{"compound": "K₅RbS₆", "space_group": "No. 38", "method": "PET-OMAD-S (machine-learned potential)", "lowest optical phonon at the zone centre (negative if imaginary) [cm⁻¹]": 70.90}
{"compound": "L12 AgAu₃", "method": "r²SCAN", "lowest optical phonon at the zone centre (negative if imaginary) [cm⁻¹]": 82.51}
{"compound": "SbAlPAs", "space_group": "R3m", "method": "GGA-PBE", "lowest optical phonon at the zone centre (negative if imaginary) [cm⁻¹]": 48.30}
{"compound": "ScGaAl₂N₄", "space_group": "No. 111", "method": "PET-OMat-S (machine-learned potential)", "lowest optical phonon at the zone centre (negative if imaginary) [cm⁻¹]": 201.4}
{"compound": "SnSi9", "space_group": "R3m", "method": "GFN1-xTB (tight binding)", "lowest optical phonon at the zone centre (negative if imaginary) [cm⁻¹]": 41.68}
{"compound": "ZrTiNb4Si12", "space_group": "P2", "method": "PET-MAD-S 1.6 (machine-learned potential)", "lowest optical phonon at the zone centre (negative if imaginary) [cm⁻¹]": 153.2}
{"compound": "GaB₃N₂P₂", "space_group": "No. 44", "system": "under biaxial strain of +0.8% in the (010) plane", "method": "GFN1-xTB (tight binding)", "lowest optical phonon at the zone centre (negative if imaginary) [cm⁻¹]": -77.54}
{"compound": "InGaAlSb₃", "space_group": "No. 44", "system": "[001] axis strained uniaxially by -0.5%", "method": "PET-MAD-S 1.6 (machine-learned potential)", "lowest optical phonon at the zone centre (negative if imaginary) [cm⁻¹]": 47.04}